crystal  symmetry  system  method  calculated band gap [eV]
monoclinic Cs4H4TeS3  Cm, No. 8  on the lattice of Rb4H4TeS3  DFT-LDA  0.97